First-principles data

[HSE] α-Al2O3, defect pair of F substituting for O and La substituting for Al (remark: some electrons of F_O–La_Al(-2) may be the host's own; shallow levels aren't counted): lowest stable charge = -2 e
[HSE] alpha-GaN, defect pair of Be substituting for Ga and Cd substituting for Ga (remark: shallow levels aren't counted): lowest stable charge = -2 e
[HSE] alpha-quartz SiO2 (P3221), Al on Si's site next to interstitial Cu (remark: the host may rearrange around Al_Si–Cu_i(-2); shallow levels aren't counted): lowest stable charge = -2 e
[HSE] monoclinic ZrO2, defect pair of Ga substituting for Zr and Hf substituting for Zr (remark: shallow levels aren't counted): lowest stable charge = -1 e
[HSE] m-HfO2, defect pair of Al substituting for Hf and Sc substituting for Hf (remark: shallow levels aren't counted): lowest stable charge = -2 e
[HSE] HfSiO4 (I41/amd), defect pair of N substituting for O and Ti substituting for Hf (remark: shallow levels aren't counted): lowest stable charge = -3 e
[HSE] α-quartz GeO2, N substituting for O (remark: shallow levels aren't counted): lowest stable charge = -1 e